Computed values

Compound & Symmetry & Case & Method & Result \\
\hline
SrLaAgS3 & Pnma & - & r2SCAN & density 4.97 g/cm^3; energy relative to competing phases 19 meV/atom; cohesive energy E$_c$ 4.80 eV/atom \\
(311) Nb$_6$Co$_{16}$Ge$_7$ surface & #225 & - & r2SCAN & surface energy γ 2.3 J m⁻² \\
TlMgF3 & Pm-3m & - & HSE06 & calculated bandgap energy 5.2 eV \\
(010) SnTe$_5$ surface & #10 & - & r²SCAN+rVV10 & surface energy γ 0.4 J m⁻² \\
(131) Fe$_2$Ni surface & #63 & - & r2SCAN & electron work function 4.8 eV \\
In$_3$GaO$_6$ & #206 & interstitial copper atom & r²SCAN, against HSE06's band edges & ionisation energy of the defect's deepest level with respect to the closer band edge 1.30 eV \\
Li5AlCl8 & Cmmm & - & r²SCAN+rVV10 & formation energy -2.1 eV/atom \\
AgZn$_2$AlS$_4$ & #121 & - & r²SCAN+rVV10 & formation energy -0.9 eV/atom \\
full-Heusler Fe$_2$TiSi & - & - & derived from r²SCAN, and from the RPA on the lowest face (on RPBE's orbitals, with r²SCAN's relaxation) & K$_{Ic}$ (Griffith, RPA) 1.562 MPa √m \\
LaY$_{35}$Mo$_6$O$_{72}$ & #1 & - & HSE06 & calculated SOC-corrected band gap 3.57 eV \\
(101) Zr$_2$Si surface & #140 & - & r²SCAN+rVV10 & electron work function 3.3 eV \\
Zr3C2 & P-3m1 & - & r2SCAN & net magnetic moment μ 0.0 μB/atom \\